With PBEsol, we obtain for Ge an incompressibility of 68 GPa. Measurements on it find a bulk modulus of 76 GPa (isotropic aggregate from single-crystal data).
Calculations on Hf2ZrC2N in P3m1 with PET-MAD-S 1.6 (machine-learned potential) yield an incompressibility of 227 GPa.